Computed values

TlTaO3 (I41md) was studied in r2SCAN meta-GGA, where its formation energy equals -2.48 eV/atom. Within r2SCAN meta-GGA, PbCuScS3 (Cmcm, orthorhombic) is found to have a theoretical density of 5.71 g/cm3, an E_hull (compound itself excluded from the hull) of -1 meV/atom and an atomization energy per atom of 4.49 eV/atom. Within r2SCAN meta-GGA, Ho2NiPt7 (Pmm2) (remark: 4f moments left out) is found to have a site magnetic moment (max.) of 1.28 μB, a magnetic polarization J of 0.12 T, a magnitude of the spin polarization at the Fermi level of 14 % and an energy change from FM to the most stable non-FM ordering of 26 meV per magnetic atom. TlCuS (P4/nmm, tetragonal) was studied in r2SCAN+rVV10, harmonic, where its r2SCAN frequency of the lowest optical mode at Γ (negative values denote imaginary frequencies) equals 34 cm⁻¹, its max. phonon frequency at q = 0 (r2SCAN, without NAC) equals 274 cm⁻¹, its DFT (r2SCAN) frequency of the lowest-lying period-doubling lattice mode (imaginary taken as negative) equals 19 cm⁻¹, its max. imag. phonon freq. (r2SCAN, listed as negative, 0 if none) equals 0 cm⁻¹, its maximum phonon frequency (r2SCAN) equals 274 cm⁻¹ and its ⟨ω_ph⟩ (r2SCAN) equals 112 cm⁻¹. Within HSE06 hybrid DFT, Cu2PdBr6 (P-3, trigonal) is found to have a theoretical E_g (direct) of 1.30 eV. Within HSE06 hybrid DFT, MgO (Fm-3m) is found to have a theoretical E_g (direct) of 6.54 eV. Measurements on it find a band gap of 7.8 eV (rock-salt, approximate). Within r2SCAN meta-GGA, K2TiP2 (Ibam, orthorhombic) is found to have a theoretical E_gap of 0.67 eV. Within r2SCAN meta-GGA, LaCdPb (P-62m, hexagonal) is found to have a theoretical density of 8.61 g/cm3, an E_hull (compound itself excluded from the hull) of 45 meV/atom, an atomization energy per atom of 3.15 eV/atom and a DOS at the Fermi level of 0.73 per eV per atom. Within r2SCAN meta-GGA, Lu2O2(SeO3) (Cmc21) is found to have a magnetization M of 0.00 μB per atom. Ti2HgB2F2 (P-3m1, trigonal) was studied in r2SCAN+rVV10, where its formation energy equals -1.79 eV/atom. Within r2SCAN+rVV10, RuOCl2 (Immm, orthorhombic) is found to have a cell volume per atom of 18.2 Å³/atom. Within r2SCAN+U+rVV10, MnSnF4 (I41md, tetragonal) is found to have a theoretical density of 4.42 g/cm3. Within HSE06 hybrid DFT, Li4NbS2Cl3 (R-3m, rhombohedral) is found to have a theoretical E_gap of 1.37 eV. Within r2SCAN meta-GGA, NaFeCoAs2 (P4/nmm, tetragonal) is found to have a cell volume per atom of 20.7 Å³/atom. Within r2SCAN meta-GGA, YCuSn (P63/mmc) is found to have a shear modulus of 40 GPa and a Young's modulus E of 103 GPa. Within r2SCAN meta-GGA, BaThAt6 (R-3, rhombohedral) is found to have a theoretical density of 6.29 g/cm3 and an E_hull (compound itself excluded from the hull) of 35 meV/atom. Within r2SCAN meta-GGA, Mn6FeZnSi2 (I4/m, tetragonal) is found to have a theoretical density of 6.84 g/cm3, an atomization energy per atom of 3.66 eV/atom and a DOS at the Fermi level of 0.40 per eV per atom. Within r2SCAN+rVV10, Rb2Tl2In (Fmm2, orthorhombic) is found to have a magnetization M of 0.00 μB per atom. Hf2Zr3Au3B (P63/mcm) was studied in r2SCAN+rVV10, where its theoretical density equals 12.32 g/cm3, its E_hull (compound itself excluded from the hull) equals 16 meV/atom, its atomization energy per atom equals 6.05 eV/atom and its DOS at the Fermi level equals 0.76 per eV per atom. NaCrH4 (P21/c, monoclinic) was studied in r2SCAN meta-GGA, where its site magnetic moment (max.) equals 2.11 μB, its magnetic polarization J equals 0.00 T and its energy change from FM to the most stable non-FM ordering equals -120 meV per magnetic atom. Cs2PdBr6 (I4/mmm, tetragonal) was studied in optB86b-vdW, where its theoretical density equals 4.84 g/cm3 and its E_hull (compound itself excluded from the hull) equals 56 meV/atom. SbOF (P212121, orthorhombic) was studied in r2SCAN meta-GGA, where its formation energy equals -1.88 eV/atom. NaAlS2 (R-3m) was studied in r2SCAN+rVV10, where its formation energy equals -1.40 eV/atom. TlFeS2 (Cc, monoclinic) was studied in r2SCAN meta-GGA, where its theoretical density equals 5.44 g/cm3 and its atomization energy per atom equals 3.72 eV/atom. In experiments on TlFeS2 (raguinite), the density is 6.33 g/cm³ (from X-ray cell).